crystal  space group  functional  C33 [GPa]  C44 [GPa]  C66 [GPa]  experiment
Ca3Cr2Si3O12  Ia-3d  optB86b-vdW  293  79.7  79.7  C44 = 84 GPa (uvarovite, garnet, single crystal, 298 K)
AlB2-type MgB2  P6/mmm  BLYP  264  57.4  178  -